Computed values

Formula, Symmetry, Method, Result
Ba2Nb15O32, "R-3, #148", r²SCAN, cell volume per atom 12.8 Å3/atom
Bi3CuTb5, "P-62m, #189", r²SCAN+rVV10, DOS(EF) 0.77 per eV per atom